[LDA] AlInGa₆N₈ [Cm, No. 8]: mean electron mass = 0.17 electron masses